Compound	System	Theory	Remark	Length of the new Ti-O bond in the product [Å]
hydroxylated α-phase Al₂O₃(0001) at 15.3 bridging OH per nm²	reaction O-H* + TiCp(NMe2)3 → O-Ti(C5H5)(NMe2)2* + HNMe2 (first ligand exchange), 1.37 nm² cell	r²SCAN+rVV10	other bonds change too	1.82